Computed values

the aqueous cleavage of the Si-O bond of Si(OH)2F-OSi(OH)3 (a cluster model of SiO2) by water (helped by H2PO4⁻), 3 further explicit waters, etchant at 1 mol/L, associative path
functional: ωB97M-V/SMD//B3LYP-D4
remark: this method missed its lab check
contribution of the gas-phase electronic energy to Δ‡G at T = 25 °C: 103.9 kJ mol⁻¹
solvation part of ΔG_act (continuum model, T = 25 °C): -47.6 kJ mol⁻¹
zero-point component ΔE_ZPE of the Gibbs activation energy at 25 °C: -2.9 kJ mol⁻¹
ΔH‡_thermal (25 °C, excl. ZPE): -4.9 kJ mol⁻¹
entropy term (-TΔS) of the free energy barrier at 25 °C: 11.7 kJ mol⁻¹

the aqueous cleavage of the Ge-O bond of GeCl3-OGeH3 (a cluster model of GeO2) by H2O2 (keeping its O-O bond), 3 further explicit waters, etchant at 1 mol/L, associative path
functional: ωB97M-V/SMD//B3LYP-D4
remark: this method missed its lab check
contribution of the gas-phase electronic energy to Δ‡G at T = 25 °C: -24.4 kJ mol⁻¹
solvation part of ΔG_act (continuum model, T = 25 °C): 16.1 kJ mol⁻¹
zero-point component ΔE_ZPE of the Gibbs activation energy at 25 °C: 6.9 kJ mol⁻¹
ΔH‡_thermal (25 °C, excl. ZPE): -3.7 kJ mol⁻¹
entropy term (-TΔS) of the free energy barrier at 25 °C: 65.0 kJ mol⁻¹

aqueous-phase scission of the gallium–phosphorus bond in Ga(OH)2(H2O)-PH2 (a molecular model for GaP) by the OH⁻ ion, microsolvated by 4 additional H2O, c(etchant) = 1 mol/L, bond hydrolysis
functional: ωB97M-V/SMD//B3LYP-D4
remark: this method missed its lab check; the vibrations don't confirm a saddle; the metal has fewer neighbors than in many solids, so may react far more easily than its film; the metal may hold too few waters; ωB97M-V's barriers on metals are below measured ones
contribution of the gas-phase electronic energy to Δ‡G at T = 25 °C: 166.5 kJ mol⁻¹
solvation part of ΔG_act (continuum model, T = 25 °C): -60.4 kJ mol⁻¹
zero-point component ΔE_ZPE of the Gibbs activation energy at 25 °C: -9.9 kJ mol⁻¹
ΔH‡_thermal (25 °C, excl. ZPE): 1.9 kJ mol⁻¹
entropy term (-TΔS) of the free energy barrier at 25 °C: -6.9 kJ mol⁻¹

the aqueous cleavage of the Si-C bond of Si(CH3)3-CH3 (a cluster model of a low-k organosilicate) by HF2⁻, 3 further explicit waters, etchant at 1 mol/L, direct path with no adduct
functional: ωB97M-V/SMD//B3LYP-D4
remark: this method missed its lab check; B3LYP-D4 and ωB97M-V disagree, so the saddle may be misplaced
contribution of the gas-phase electronic energy to Δ‡G at T = 25 °C: 87.6 kJ mol⁻¹
solvation part of ΔG_act (continuum model, T = 25 °C): 32.6 kJ mol⁻¹
zero-point component ΔE_ZPE of the Gibbs activation energy at 25 °C: 1.1 kJ mol⁻¹
ΔH‡_thermal (25 °C, excl. ZPE): 2.7 kJ mol⁻¹
entropy term (-TΔS) of the free energy barrier at 25 °C: 47.2 kJ mol⁻¹

the aqueous cleavage of the Ge-Si bond of Ge(SiH3)2(OH)-SiH3 (a cluster model of SiGe) by water, 3 further explicit waters, in pure water, direct path with no adduct
functional: ωB97M-V/SMD//B3LYP-D4
remark: this method missed its lab check; ωB97M-V's barriers for Ge and SiGe are far above those from measured etch rates
contribution of the gas-phase electronic energy to Δ‡G at T = 25 °C: 132.9 kJ mol⁻¹
solvation part of ΔG_act (continuum model, T = 25 °C): -11.9 kJ mol⁻¹
zero-point component ΔE_ZPE of the Gibbs activation energy at 25 °C: -2.5 kJ mol⁻¹
ΔH‡_thermal (25 °C, excl. ZPE): -0.7 kJ mol⁻¹
entropy term (-TΔS) of the free energy barrier at 25 °C: 46.2 kJ mol⁻¹

aqueous Si-F bond hydrolysis in the halogen-etched Si model cluster Si(SiH3)3-F, microsolvated by 6 additional waters, in pure water, associative channel
functional: ωB97M-V/SMD//B3LYP-D4
remark: this method missed its lab check
contribution of the gas-phase electronic energy to Δ‡G at T = 25 °C: 27.1 kJ mol⁻¹
solvation part of ΔG_act (continuum model, T = 25 °C): -14.2 kJ mol⁻¹
zero-point component ΔE_ZPE of the Gibbs activation energy at 25 °C: -2.7 kJ mol⁻¹
ΔH‡_thermal (25 °C, excl. ZPE): -2.0 kJ mol⁻¹
entropy term (-TΔS) of the free energy barrier at 25 °C: 54.1 kJ mol⁻¹

joint attack of HF and H3O⁺ in water that cleaves the Ge–O bond of GeF3-OSiH3 (a molecular model of SiGe oxide), associative route in 1 M pre-associated etchant with 3 extra explicit solvent waters
functional: ωB97M-V/SMD//B3LYP-D4
remark: this method missed its lab check; rough, as its top isn't a saddle
contribution of the gas-phase electronic energy to Δ‡G at T = 25 °C: -39.3 kJ mol⁻¹
solvation part of ΔG_act (continuum model, T = 25 °C): 19.6 kJ mol⁻¹
zero-point component ΔE_ZPE of the Gibbs activation energy at 25 °C: 8.7 kJ mol⁻¹
ΔH‡_thermal (25 °C, excl. ZPE): 2.7 kJ mol⁻¹
entropy term (-TΔS) of the free energy barrier at 25 °C: 50.3 kJ mol⁻¹

aqueous cleavage of the Si-N bond of Si(OPO(OH)2)(OH)2-NHSiH3 (a cluster model of nitride in phosphoric acid) by water (helped by H3PO4), microsolvated by 3 extra waters, 1 mol/L etchant, associative route
functional: ωB97M-V/SMD//B3LYP-D4
remark: this method missed its lab check; ωB97M-V's Si-N barriers are far below those from measured etch rates
contribution of the gas-phase electronic energy to Δ‡G at T = 25 °C: -61.2 kJ mol⁻¹
solvation part of ΔG_act (continuum model, T = 25 °C): -2.2 kJ mol⁻¹
zero-point component ΔE_ZPE of the Gibbs activation energy at 25 °C: 15.8 kJ mol⁻¹
ΔH‡_thermal (25 °C, excl. ZPE): -5.9 kJ mol⁻¹
entropy term (-TΔS) of the free energy barrier at 25 °C: 70.4 kJ mol⁻¹

aqueous Si–O bond cleavage in the low-k SiCOH model cluster Si(OSiH3)2(CH3)–OSiH3 by H2O with the assistance of ethylenediamine, microsolvated by 3 extra waters, 1 mol/L etchant, associative route
functional: ωB97M-V/SMD//B3LYP-D4
remark: this method missed its lab check
contribution of the gas-phase electronic energy to Δ‡G at T = 25 °C: -23.5 kJ mol⁻¹
solvation part of ΔG_act (continuum model, T = 25 °C): 16.3 kJ mol⁻¹
zero-point component ΔE_ZPE of the Gibbs activation energy at 25 °C: 5.9 kJ mol⁻¹
ΔH‡_thermal (25 °C, excl. ZPE): -5.1 kJ mol⁻¹
entropy term (-TΔS) of the free energy barrier at 25 °C: 69.2 kJ mol⁻¹

the aqueous cleavage of the Si-N bond of Si(OH)3-N(SiH3)2 (a cluster model of silicon nitride) by OH⁻, 3 further explicit waters, etchant at 1 mol/L, associative path
functional: ωB97M-V/SMD//B3LYP-D4
remark: this method missed its lab check; ωB97M-V's Si-N barriers are far below those from measured etch rates
contribution of the gas-phase electronic energy to Δ‡G at T = 25 °C: 25.5 kJ mol⁻¹
solvation part of ΔG_act (continuum model, T = 25 °C): 39.6 kJ mol⁻¹
zero-point component ΔE_ZPE of the Gibbs activation energy at 25 °C: 0.9 kJ mol⁻¹
ΔH‡_thermal (25 °C, excl. ZPE): -2.8 kJ mol⁻¹
entropy term (-TΔS) of the free energy barrier at 25 °C: 5.4 kJ mol⁻¹

Hf–O bond cleavage in Hf(OH)2F-OHf(OH)3 (a cluster model of HfO2) by H3PO4 in aqueous solution, 3 extra explicit H2O, [etchant] = 1 M, incoming ligand coordinates to the metal first
functional: ωB97M-V/SMD//B3LYP-D4
remark: this method missed its lab check; the metal has fewer neighbors than in many solids, so may react far more easily than its film; the metal may hold too few waters; ωB97M-V's barriers on metals are below measured ones; forms with a further bridge, which can be much lower, were left out
contribution of the gas-phase electronic energy to Δ‡G at T = 25 °C: 99.7 kJ mol⁻¹
solvation part of ΔG_act (continuum model, T = 25 °C): -26.4 kJ mol⁻¹
zero-point component ΔE_ZPE of the Gibbs activation energy at 25 °C: 1.5 kJ mol⁻¹
ΔH‡_thermal (25 °C, excl. ZPE): 0.9 kJ mol⁻¹
entropy term (-TΔS) of the free energy barrier at 25 °C: -2.6 kJ mol⁻¹

nucleophilic cleavage by F⁻ of the Si–N bond in the Si(NH2)2F-NHSiH3 cluster model of Si3N4 in aqueous media, microsolvated by 2 extra waters, 1 mol/L etchant, associative route
functional: ωB97M-V/SMD//B3LYP-D4
remark: this method missed its lab check; ωB97M-V's Si-N barriers are far below those from measured etch rates
contribution of the gas-phase electronic energy to Δ‡G at T = 25 °C: 103.3 kJ mol⁻¹
solvation part of ΔG_act (continuum model, T = 25 °C): -26.0 kJ mol⁻¹
zero-point component ΔE_ZPE of the Gibbs activation energy at 25 °C: -3.9 kJ mol⁻¹
ΔH‡_thermal (25 °C, excl. ZPE): -0.5 kJ mol⁻¹
entropy term (-TΔS) of the free energy barrier at 25 °C: 0.8 kJ mol⁻¹

Sn(OH)3–OSn(OH)3 + H3O⁺(aq) (Sn–O acid hydrolysis, SnO2 cluster model), microsolvated by 4 additional H2O, c(etchant) = 1 mol/L, bond hydrolysis
functional: ωB97M-V/SMD//B3LYP-D4
remark: this method missed its lab check; the metal has fewer neighbors than in many solids, so may react far more easily than its film; the metal may hold too few waters; ωB97M-V's barriers on metals are below measured ones; forms with a further bridge, which can be much lower, were left out
contribution of the gas-phase electronic energy to Δ‡G at T = 25 °C: 30.9 kJ mol⁻¹
solvation part of ΔG_act (continuum model, T = 25 °C): 9.6 kJ mol⁻¹
zero-point component ΔE_ZPE of the Gibbs activation energy at 25 °C: 0.6 kJ mol⁻¹
ΔH‡_thermal (25 °C, excl. ZPE): -1.0 kJ mol⁻¹
entropy term (-TΔS) of the free energy barrier at 25 °C: 1.2 kJ mol⁻¹

the aqueous cleavage of the Sb-O bond of Sb(OH)2-OSb(OH)2 (a cluster model of the native oxide of a III-V compound of Sb) by OH⁻, 3 further explicit waters, etchant at 1 mol/L, associative path
functional: ωB97M-V/SMD//B3LYP-D4
remark: this method missed its lab check
contribution of the gas-phase electronic energy to Δ‡G at T = 25 °C: -121.3 kJ mol⁻¹
solvation part of ΔG_act (continuum model, T = 25 °C): 76.2 kJ mol⁻¹
zero-point component ΔE_ZPE of the Gibbs activation energy at 25 °C: 13.3 kJ mol⁻¹
ΔH‡_thermal (25 °C, excl. ZPE): -2.5 kJ mol⁻¹
entropy term (-TΔS) of the free energy barrier at 25 °C: 60.5 kJ mol⁻¹

aqueous cleavage of the Si-Cl bond of Si(OSiH3)3-Cl (a cluster model of SiO2 with leftover Cl) by HF, explicit solvation by 3 extra waters, 1 molar etchant, direct channel, not via an adduct
functional: ωB97M-V/SMD//B3LYP-D4
remark: this method missed its lab check
contribution of the gas-phase electronic energy to Δ‡G at T = 25 °C: 16.8 kJ mol⁻¹
solvation part of ΔG_act (continuum model, T = 25 °C): -33.7 kJ mol⁻¹
zero-point component ΔE_ZPE of the Gibbs activation energy at 25 °C: 7.8 kJ mol⁻¹
ΔH‡_thermal (25 °C, excl. ZPE): -1.6 kJ mol⁻¹
entropy term (-TΔS) of the free energy barrier at 25 °C: 61.6 kJ mol⁻¹

HF-mediated Si–O bond scission in aqueous Si(OH)3-OZr(OH)3 (a molecular model of zirconium silicate), microsolvated by 3 extra waters, 1 mol/L etchant, associative route
functional: ωB97M-V/SMD//B3LYP-D4
remark: this method missed its lab check; the metal has fewer neighbors than in many solids, so may react far more easily than its film; the metal may hold too few waters; forms with a further bridge, which can be much lower, were left out
contribution of the gas-phase electronic energy to Δ‡G at T = 25 °C: 26.7 kJ mol⁻¹
solvation part of ΔG_act (continuum model, T = 25 °C): 30.6 kJ mol⁻¹
zero-point component ΔE_ZPE of the Gibbs activation energy at 25 °C: 2.2 kJ mol⁻¹
ΔH‡_thermal (25 °C, excl. ZPE): -4.0 kJ mol⁻¹
entropy term (-TΔS) of the free energy barrier at 25 °C: 9.3 kJ mol⁻¹

the aqueous cleavage of the Si-O bond of Si(NH2)3-OSiH3 (a cluster model of silicon oxynitride) by OH⁻, 3 further explicit waters, etchant at 1 mol/L, associative path
functional: ωB97M-V/SMD//B3LYP-D4
remark: this method missed its lab check
contribution of the gas-phase electronic energy to Δ‡G at T = 25 °C: -34.9 kJ mol⁻¹
solvation part of ΔG_act (continuum model, T = 25 °C): 23.1 kJ mol⁻¹
zero-point component ΔE_ZPE of the Gibbs activation energy at 25 °C: 16.6 kJ mol⁻¹
ΔH‡_thermal (25 °C, excl. ZPE): -7.2 kJ mol⁻¹
entropy term (-TΔS) of the free energy barrier at 25 °C: 69.1 kJ mol⁻¹

aqueous cleavage of the Si-F bond of Si(SiH3)3-F (a cluster model of silicon after a halogen's etch) by HO2⁻ (keeping its O-O bond), microsolvated by 3 extra waters, 1 mol/L etchant, associative route
functional: ωB97M-V/SMD//B3LYP-D4
remark: this method missed its lab check
contribution of the gas-phase electronic energy to Δ‡G at T = 25 °C: 45.9 kJ mol⁻¹
solvation part of ΔG_act (continuum model, T = 25 °C): -0.3 kJ mol⁻¹
zero-point component ΔE_ZPE of the Gibbs activation energy at 25 °C: -3.1 kJ mol⁻¹
ΔH‡_thermal (25 °C, excl. ZPE): -1.0 kJ mol⁻¹
entropy term (-TΔS) of the free energy barrier at 25 °C: 1.6 kJ mol⁻¹

Si–Si bond cleavage in the silicon cluster model SiH(SiH3)2-SiH3 by OH⁻ in the presence of N(CH3)4⁺ in aqueous solution, associative route in 1 M pre-associated etchant with 3 extra explicit solvent waters
functional: ωB97M-V/SMD//B3LYP-D4
remark: this method missed its lab check
contribution of the gas-phase electronic energy to Δ‡G at T = 25 °C: -91.1 kJ mol⁻¹
solvation part of ΔG_act (continuum model, T = 25 °C): 78.2 kJ mol⁻¹
zero-point component ΔE_ZPE of the Gibbs activation energy at 25 °C: 9.9 kJ mol⁻¹
ΔH‡_thermal (25 °C, excl. ZPE): -0.4 kJ mol⁻¹
entropy term (-TΔS) of the free energy barrier at 25 °C: 55.4 kJ mol⁻¹

the aqueous cleavage of the Si-O bond of Si(OH)3-OSi(OH)3 (a cluster model of SiO2) by H2O2 (keeping its O-O bond), 3 further explicit waters, etchant at 1 mol/L, associative path
functional: ωB97M-V/SMD//B3LYP-D4
remark: this method missed its lab check
contribution of the gas-phase electronic energy to Δ‡G at T = 25 °C: -59.3 kJ mol⁻¹
solvation part of ΔG_act (continuum model, T = 25 °C): 69.2 kJ mol⁻¹
zero-point component ΔE_ZPE of the Gibbs activation energy at 25 °C: 8.0 kJ mol⁻¹
ΔH‡_thermal (25 °C, excl. ZPE): -3.4 kJ mol⁻¹
entropy term (-TΔS) of the free energy barrier at 25 °C: 60.7 kJ mol⁻¹

reaction of the OH⁻ ion with Ge(GeH3)2(SiH3)-H (a cluster model of SiGe) in water that breaks the Ge-H bond, explicit solvation by 3 extra waters, 1 molar etchant, direct channel, not via an adduct
functional: ωB97M-V/SMD//B3LYP-D4
remark: this method missed its lab check; ωB97M-V's barriers for Ge and SiGe are far above those from measured etch rates
contribution of the gas-phase electronic energy to Δ‡G at T = 25 °C: 26.0 kJ mol⁻¹
solvation part of ΔG_act (continuum model, T = 25 °C): 44.9 kJ mol⁻¹
zero-point component ΔE_ZPE of the Gibbs activation energy at 25 °C: -3.6 kJ mol⁻¹
ΔH‡_thermal (25 °C, excl. ZPE): -1.1 kJ mol⁻¹
entropy term (-TΔS) of the free energy barrier at 25 °C: 58.0 kJ mol⁻¹

the aqueous cleavage of the Si-O bond of Si(CH2SiH3)(OH)2-OSiH3 (a cluster model of a low-k film or a silane's monolayer) by HF2⁻, 3 further explicit waters, etchant at 1 mol/L, associative path
functional: ωB97M-V/SMD//B3LYP-D4
remark: this method missed its lab check; a lower path may exist
contribution of the gas-phase electronic energy to Δ‡G at T = 25 °C: -8.0 kJ mol⁻¹
solvation part of ΔG_act (continuum model, T = 25 °C): 26.5 kJ mol⁻¹
zero-point component ΔE_ZPE of the Gibbs activation energy at 25 °C: 2.4 kJ mol⁻¹
ΔH‡_thermal (25 °C, excl. ZPE): -3.1 kJ mol⁻¹
entropy term (-TΔS) of the free energy barrier at 25 °C: 60.4 kJ mol⁻¹

aqueous-phase oxidation of the Ge-H bond in the Ge(GeH3)2F-H cluster model of Ge by the HO2⁻ anion, stepwise oxidation mechanism, 3 additional explicit waters, etchant concentration 1 mol/L
functional: ωB97M-V/SMD//B3LYP-D4
remark: this method missed its lab check; probably too high, as this functional overestimates saddles with a long O-O bond; ωB97M-V's barriers for Ge and SiGe are far above those from measured etch rates
contribution of the gas-phase electronic energy to Δ‡G at T = 25 °C: 145.5 kJ mol⁻¹
solvation part of ΔG_act (continuum model, T = 25 °C): -14.9 kJ mol⁻¹
zero-point component ΔE_ZPE of the Gibbs activation energy at 25 °C: -9.9 kJ mol⁻¹
ΔH‡_thermal (25 °C, excl. ZPE): -1.1 kJ mol⁻¹
entropy term (-TΔS) of the free energy barrier at 25 °C: 1.6 kJ mol⁻¹

Si–C bond-breaking reaction between H2O and the organosilicate low-k model compound Si(OH)F2-CH3 in the aqueous phase, microsolvated by 3 additional waters, in pure water, associative channel
functional: ωB97M-V/SMD//B3LYP-D4
remark: this method missed its lab check
contribution of the gas-phase electronic energy to Δ‡G at T = 25 °C: 174.7 kJ mol⁻¹
solvation part of ΔG_act (continuum model, T = 25 °C): -55.8 kJ mol⁻¹
zero-point component ΔE_ZPE of the Gibbs activation energy at 25 °C: 0.0 kJ mol⁻¹
ΔH‡_thermal (25 °C, excl. ZPE): -2.7 kJ mol⁻¹
entropy term (-TΔS) of the free energy barrier at 25 °C: 48.4 kJ mol⁻¹